DFT results

Formula, Space group, Theory, Remark, ΔH_f [eV atom⁻¹]
InGa₄As₂Sb₃, No. 119, r2SCAN, doubtful: it includes the strain energy of another functional's geometry, -0.3